## gas-phase reaction Al(Me-amd)(CH3)2 → Al(Me-amd)(CH3) + CH3, Me-amd: N,N'-dimethylacetamidinate
a collision-limit estimate on r2SCAN-D4//PBE0-D3(BJ) with Lindemann falloff results
remark: not checked against measurements
lg(k_upper / s⁻¹) at 300 °C, 100 Pa of N2: -11.4

## surface reaction cyclo[C(CHC)CHCHCHCH](a) → CHCHC(CHC)CHCH(a) on the Ni(111) facet
rev-vdW-DF2 results
remark: this method missed its lab check
reaction barrier measured from the adsorbed reactant: 0.99 eV

## Os (osmium) (P6_3/mmc), unsupported (0001) film with a thickness of 1.51 nm, made, 7 monolayers, 300 K, transport along [11-20], projected onto atomic spheres
DFT (r2SCAN) results
relative contribution of atomic layer 1 from the top to the ballistic conductance: 18.9 %
relative contribution of atomic layer 2 from the top to the ballistic conductance: 11.3 %
relative contribution of atomic layer 3 from the top to the ballistic conductance: 12.7 %
relative contribution of atomic layer 4 from the top to the ballistic conductance: 14.2 %

## anatase TiO2 co-doped with 1 Ta on Ti and 1 N on O sites per 16 formula units, lowest-energy configuration found, zero stress, space group Pm, axes of the ideal anatase cell with a ≤ b
r2SCAN+rVV10 results
remark: this method missed its lab check
wavenumber of the soft transverse optical phonon polarised along a: 244 cm⁻¹
wavenumber of the soft transverse optical phonon polarised along b: 226 cm⁻¹
soft-mode frequency along the c axis: 335 cm⁻¹
soft-mode fraction of the ionic dielectric tensor component ε_ion,aa: 0.70
proportion of the ionic dielectric response along b arising from the soft phonon: 0.10
soft-mode share of the c-axis lattice permittivity: 0.66

## amorphous SiO2 surface bearing 4.1 OH groups per nm², reaction O-H* + MoCl5 → O-MoCl4* + HCl at a full inhibitor layer of phenylphosphonic acid (bound by PhPO3H2 + OH* → PC6H6O3* + H2O; 3.4 per nm²), less one molecule per cell,, A = 1.45 nm², P = 10 Pa
transition-state theory on HSE06-D3(BJ)//r2SCAN+rVV10 results
remark: not checked against measurements; from a constrained structure, not a true saddle; one patch of a glass that a learned potential made; the slab has a lower form; with estimated vibrations
lg(r_net / s⁻¹) per site, competing pathways excluded, T = 250 °C: -9.9
lg(r_net / s⁻¹) per site, competing pathways excluded, T = 400 °C: -4.9
lg(r_net / s⁻¹) per site, competing pathways excluded, T = 550 °C: -3.3

## nitrogen adatom layer on the silicon-terminated Mo5Si3(110) surface, simulation cell of 1.01 nm² in the surface plane
harmonic free energies on optB88-vdW//rev-vdW-DF2 results
remark: not checked against measurements; rough, and ignores reactions; a lower bound, as no denser layer was counted
equilibrium adlayer density at 200 °C in 10 Pa N2: 14.9 per nm²
equilibrium adlayer density at 300 °C in 10 Pa N2: 14.9 per nm²

## RuCl adsorbed on the Ru (0001) facet
rev-vdW-DF2 results
nearest-neighbor distance from adsorbate Ru to surface Ru: 2.39 Å
Ru–Cl bond length in the adsorbate: 2.22 Å

## a-InGaZnO (In:Ga:Zn = 1:3:6), Zn atom (bonded to 4 O; 2.95 Å from the defect) at an O vacancy holding one H (charge -1; as H on metal; the missing O was bonded to 1 In and 2 Zn; nearest metals Zn at 1.8 Å, In at 2.1 Å, Zn at 2.8 Å, Zn at 2.8 Å and Zn at 3.0 Å)
DFT (r2SCAN) results
remark: such values missed their lab check; a learned potential made the glass; it may ionize in a larger cell; metals trap two of the electrons, and in HSE06 such forms are almost never as stable as charge +1
QCC C_Q for Zn-67: -18.9 MHz
electric field gradient asymmetry parameter: 0.16

## Si(100)-(2×1) surface with every surface dimer terminated by one H per atom, etch step (*Si)2SiF2 + F2(g) → (*Si)SiF3 + *SiF (F2 breaking the Si-Si back bond; once the site has reacted with 1 HF), lateral cell area of 1.18 nm²
r2SCAN+rVV10 results
remark: not checked against measurements
reaction energy with the separated reactants as the zero of energy: -7.90 eV

## amorphous Al2O3 surface bearing 7.2 OH groups per nm², reaction [C6H5N]H* + Ru(EtCp)2 → [C6H5N]Ru(EtCp)* + EtCpH (Ru(EtCp)2 = bis(ethylcyclopentadienyl)ruthenium) at a full inhibitor layer of aniline (bound by aniline + OH* → C6H6N* + H2O; 4.5 per nm²), less one molecule per cell,, lateral cell area: 1.11 nm²
rev-vdW-DF2//r2SCAN+rVV10 results
remark: not checked against measurements; a higher saddle may lie on the way; crowded by its periodic images; one patch of a glass that a learned potential made; the slab has a lower form
activation barrier relative to the adsorbed state: 3.94 eV

## Cl-covered Si(001)-2×1, reaction P(SiH3)3(g) + Cl* → P(SiH3)2* + SiH3Cl(g) (exchange with a surface group; the two bonds swap partners) at a surface Ge atom next to Si, 2.36 nm² slab cell
RPBE//r2SCAN+rVV10 results
remark: not checked against measurements; includes a rearrangement after desorption
desorption energy of the gaseous product: -1.53 eV

## 7 at.% F-doped silica glass (SiOF) modeled as Si36F8O68, reaction Si-F + H2O → Si-OH + HF of one molecule with one Si-F bond, attack at a single representative 1.58 Å bond, on a four-coordinate Si with F at 1.58 Å and O at 1.60, 1.60 and 1.63 Å, departing F bound to 1 Si
rev-vdW-DF2 on r2SCAN+rVV10 geometries results
remark: not checked against measurements; the glass is a bond-switching model
E(pre-reaction complex) − E(empty glass) − E(free molecule): -0.42 eV

## HfO2 (Pca21), Si on Hf's site, charge -1, spin 1/2, about C1 symmetry, nucleus: O with 3 Hf at 2.07 to 2.19 Å, 2.55 Å from the atom with the most spin
hybrid DFT (HSE06) results
remark: the electron may be partly the host's own
net p-electron spin within the atom's projector augmented-wave sphere: 0.015 electrons

## short-circuited RhAl(110)/Hf0.5Zr0.5O2(001)/RhAl(110) capacitor with a ferroelectric Pca2_1 film, ferroelectric: ordered alloy, 8 cation layers, single domain, electrodes: CsCl-type RhAl strained to the ferroelectric, interfaces: abrupt, polarization reference: cubic fluorite
PBEsol on r2SCAN+rVV10 geometries results
remark: the same calculation in HSE06 missed its lab check
EC − EF at the interface that the polarisation points away from: 1.37 eV
electron SBH at the interface on the head side of the polarization vector: 1.75 eV
hole Schottky barrier height with polarization pointing away from the interface: 2.68 eV
hole barrier height for polarization directed toward the interface: 2.31 eV

## sublimation Zr2(C6H15NSi)2(NMe2)4(s) → Zr2(C6H15NSi)2(NMe2)4(g) (C6H15NSi has SMILES CC(C)(C)[Si](C)(C)[N-2]), molecular crystal in the P21/c structure, primitive cell of 2 formula units
PBE0-D4//rev-vdW-DF2 results
remark: the same calculation in rev-vdW-DF2 missed its lab check on differences between like compounds
sublimation energy at 0 K without ZPE: 124.9 kJ/mol
subl. enthalpy (298 K): 121.7 kJ/mol
static sublimation energy (D4 dispersion term only): 151.4 kJ/mol

## HF adsorption on GaN(0001) with Cl coverage of three quarters relative to the top Ga atoms, non-dissociative adsorption, θ = 0.95 nm⁻²
r2SCAN+rVV10 results
remark: distant slab atoms move, so it may depend on the cell's size; the slab has an unscreened polarization field
minimum F-Ga distance between adsorbate F and surface Ga: 1.96 Å
shortest hydrogen bond donated by the adsorbate's F-H group, H···Cl distance: 1.68 Å
maximum adsorption-induced F–H bond length change: 0.113 Å

## gas-phase reaction e + InFI2 → InFI + I⁺ + 2e
CCSD(T)//ωB97X-D3(BJ) results
remark: not checked against measurements
0 K thermochemical threshold energy: 12.80 eV

## brookite cell of 8 TiO2 units with tellurium on 3 of its titanium sites, quasi-random site occupation (one cell), zero-stress geometry
DFT (PBEsol) results
remark: the same calculation in r2SCAN+rVV10 missed its lab check; these methods wrongly put other TiO2 phases below rutile; the brookite cell's phonons weren't tested
E_rel (rutile reference): -73.2 meV per formula unit

## gas-phase reaction SeH(iPr) → SeH2 + propene
ωB97M(2)//PBE0-D3(BJ) results
remark: not checked against measurements
reaction enthalpy change, ΔH_rxn (298 K): 85.1 kJ/mol

## gaseous Fe(CO)3(SMe2), name: tricarbonyl(dimethyl sulfide)iron
B2GP-PLYP-D3(BJ)//ωB97X-D3(BJ) results
remark: a ground state's spin is unsure; spin-contaminated
singlet–triplet splitting ΔEST (singlet minus triplet, no ZPE): -1.73 eV

## substrate-free ZrO2 film 2 cation layers thick, cut parallel to the (001) plane of the monoclinic P21/c crystal, relaxed in-plane lattice parameters, as-cut surface areas, clean surfaces
r2SCAN+rVV10 results
remark: not checked against measurements; the film left that phase as it relaxed, and what it became depends on the search; the k-mesh can miss a band edge
mean ionization potential (IP) of the top and bottom surfaces: 8.58 eV
depth of the conduction band minimum below the vacuum level, averaged over both faces: 3.50 eV
calculated electronic band gap (counting any surface states): 5.1 eV

## RuAl (Pm-3m), Si on Al's site at the antiphase boundary on (110), with a shift of 1/2[1-11], after sliding sideways from the ideal structure
PBEsol on r2SCAN geometries results
remark: not checked against measurements
segregation energy at the site closest to the fault plane (negative = bound): 0.264 eV
minimum segregation energy among sites near the fault, negative if attractive: 0.020 eV

## MoO2Cl2* + Al* → MoO2Cl* + AlCl* on Mo(110)
harmonic transition-state theory on optB88-vdW//rev-vdW-DF2 results
remark: the same calculation in rev-vdW-DF2 missed its lab check on barriers; the barrier may be too low, as DFT didn't follow the whole path
lg(kf/s⁻¹) at 200 °C, site-normalised, unit coverages: 4.9
lg(kf/s⁻¹) at 300 °C, site-normalised, unit coverages: 6.3
lg(kf/s⁻¹) at 400 °C, site-normalised, unit coverages: 7.2
log10 of the site-normalized backward rate constant in s⁻¹ at unit coverages, 300 °C: 4.6

## clean W(110), reaction HfCl4 → HfCl3* + Cl* at a full inhibitor layer of acetylacetone (enol) (bound by Hacac → C5H7O2* + ½ H2; 2.7 per nm²), less one molecule per cell,, lateral cell area: 1.48 nm²
r2SCAN+rVV10 results
remark: not checked against measurements
ETS − E(separated reactants): -2.88 eV
activation barrier relative to the adsorbed state: 0.11 eV
change in transition-state energy on inhibition, inhibited minus uninhibited, most favourable site on each surface: 0.14 eV
ΔE, separated reactants → adsorbed products: -2.96 eV

## the reaction Pt(CH3)2* → Pt(CH2)(CH3)* + H* on Pt(111)
rev-vdW-DF2 results
remark: a stray imaginary mode, so a lower structure may lie near
C–H distance in the transition state, breaking bond: 1.46 Å
rigid-slab imaginary frequency at the first-order saddle point, given as a positive number: 785 cm⁻¹
q_Bader(ads) at the TS: 0.22 e
ZPE correction to Ea,fwd: -0.14 eV

## SiHBr2* → SiHBr* + Br* on the Si-terminated Mo3Si(110) surface
rev-vdW-DF2 results
remark: this method missed its lab check
reaction barrier measured from the adsorbed reactant: 0.16 eV

## third intermediate in the aqueous cleavage of the Si-N bond of Si(NH2)3-NHSi(CH3)3 (a cluster model of SiCN) by water, 3 further explicit waters, in pure water, associative path; at this point: adduct
B3LYP-D4/C-PCM results
silicon–nitrogen separation along the bond to the leaving group: 2.033 Å
new Si–O bond length: 1.610 Å
new bond–leaving group bond angle: 93 °

## TiBr3 adsorbate on Al3Ti(110), Al-terminated
optB88-vdW//rev-vdW-DF2 results
remark: the same calculation in rev-vdW-DF2 missed its lab check on binding energies; the program warned about an electronic state
adsorption Gibbs free energy ΔG_ads(T, p) at T = 200 °C and p = 10 Pa, harmonic approximation: -1.31 eV
adsorption Gibbs free energy ΔG_ads(T, p) at T = 300 °C and p = 10 Pa, harmonic approximation: -1.04 eV
adsorption Gibbs free energy ΔG_ads(T, p) at T = 400 °C and p = 10 Pa, harmonic approximation: -0.76 eV

## (0001) surface of titanium carrying 3.4 F per nm² on the terrace, etch step *TiF3 + *F → TiF4(g) (the Ti is an adatom, and takes F from the terrace), lateral cell area of 1.19 nm²
transition-state theory on RPBE//r2SCAN+rVV10 results
remark: not checked against measurements; a higher saddle may lie on the way; its electronic state is in doubt; r2SCAN+rVV10's magnetism here may be an artefact; the products lie above the transition state
log10 k for crossing the barrier at 25 °C (k in s⁻¹): 5.6
log10 k for crossing the barrier at 250 °C (k in s⁻¹): 8.8
log10 k for crossing the barrier at 600 °C (k in s⁻¹): 10.6

## bare Ge(100), with buckled dimers (p(2×2)), etch step (*Ge)2(*GeBr)GeBr → (*Ge)2GeBr2 + *Ge (Br moving from its neighbour; once the site has reacted with 1 Br2), 1.28 nm² cell
RPBE//r2SCAN+rVV10 results
remark: not checked against measurements; other bonds change too; the product isn't quite the equation's
reaction energy: 0.27 eV

## Rh/Rh(111), single adatom at a B-type step with alternating Rh and Mg edge atoms
RPBE results
remark: the same calculation in r2SCAN+rVV10 missed its lab check on barriers; the adatom is metastable, as it's lower once it enters or rearranges the surface; the added element's arrangement is assumed
upper-terrace surface diffusion activation energy, hop mechanism: 0.231 eV
activation energy for adatom hopping along the foot of the step: 0.716 eV
step-down diffusion barrier via the hopping mechanism, relative to the upper-edge site: 1.021 eV
saddle-point energy for hopping down the step relative to the terrace-diffusion saddle point: 0.677 eV
energy barrier for an adatom at the upper step edge to descend by exchange with a step-edge atom: 0.298 eV
Ehrlich–Schwöbel barrier via atomic exchange (saddle-point energy at the step minus that on the terrace): -0.046 eV

## V_O defect in the interface region of a-SiO2 on a-InGaZnO4, at a depth of 1.2 Å in amorphous InGaZnO4 from interface 2, 3-fold coordinated by In
hybrid DFT (HSE06) results
remark: one site in one model; a metastable level; the glass itself may hold the carrier; includes a wider rearrangement of the stack; not converged with the cell's size; a lower structure may be missing; this method missed its lab check
Fermi level above the amorphous InGaZnO4 VBM at which charge states +2 and +1 have equal formation energy: 2.47 eV
E_CBM(a-InGaZnO4) − ε(+2/+1): 0.15 eV
Fermi level above the amorphous SiO2 VBM at which charge states +2 and +1 have equal formation energy: 3.63 eV
E_CBM(a-SiO2) − ε(+2/+1): 3.84 eV